{"formula": "thermal ALD of TiSi2 on Si/Ti-terminated C54-TiSi2(131) (axes a < b < c) from Ti(N(CH3)2)2Cl2, then SiH3N(CH3)2", "case": "doses: 10 Pa for 2 s then 100 Pa for 10 s, with 5 s purges", "xc": "a mean-field microkinetic model on r2SCAN+rVV10//rev-vdW-DF2 (worse than guessing on published processes)", "remark": "this model missed its lab check; growth from the precursor alone may be false; the model has no sink for the precursor's carbon, so any that stays limits growth; saturation is unsure, as dense layers rebuild the surface; no growth of TiSi2, with solid C favoured; that may be false, as this functional puts deposition too far uphill", "net Si atom uptake per ALD cycle at 300 °C [atoms/nm²]": 0.0074, "net Ti atom uptake per ALD cycle at 300 °C [atoms/nm²]": 0.00}